[r²SCAN + SOC] monoclinic BaPd(SO4)2 (No. 12) (remark: The undoped crystal's own electrons and holes change the coefficient by 10 μV/K or more up to 10¹⁸ per cm³ at 900 K, and the second set's often at heavier doping and lower temperature too. Those values hang on the gap, and on giving electrons and holes the same relaxation time. r2SCAN usually makes a gap too narrow. HSE06 gives these bands a gap of 3.32 eV; The holes are so heavy that they may hop rather than move in bands, which the calculation assumes): number density of carriers of each sign without doping at 900 K = 8.4e+16 cm⁻³
[HSE06 + SOC] tetragonal KAg2SbS4 (No. 121): number density of carriers of each sign without doping at 600 K = 7.7e+13 cm⁻³, number density of carriers of each sign without doping at 900 K = 1e+16 cm⁻³
[r²SCAN + SOC] tetragonal SrSnTa2O7 (No. 119) (remark: The undoped crystal's own electrons and holes change the coefficient by 10 μV/K or more up to 10¹⁸ per cm³ at 600 K and up to 10¹⁹ at 900 K, and the second set's often at heavier doping and lower temperature too. Those values, of which some even have their sign reversed, hang on the gap, and on giving electrons and holes the same relaxation time. r2SCAN usually makes a gap too narrow. HSE06 gives these bands a gap of 1.33 eV): number density of carriers of each sign without doping at 600 K = 8.4e+16 cm⁻³, number density of carriers of each sign without doping at 900 K = 1.5e+18 cm⁻³
[r²SCAN + SOC] hexagonal NaSnP (No. 186) (remark: The undoped crystal's own electrons and holes change the coefficient by 10 μV/K or more up to 10¹⁹ per cm³ at 900 K, and the second set's often at heavier doping and lower temperature too. Those values hang on the gap, and on giving electrons and holes the same relaxation time. r2SCAN usually makes a gap too narrow. HSE06 gives these bands a gap of 1.04 eV): number density of carriers of each sign without doping at 600 K = 3.5e+16 cm⁻³, number density of carriers of each sign without doping at 900 K = 9.3e+17 cm⁻³